First-principles data

Compound	Symmetry	Theory	Magnetic moment [μB/atom]
In<sub>2</sub>Au<sub>2</sub>Pd<sub>5</sub>	Cmcm, no. 63	r2SCAN meta-GGA	0.00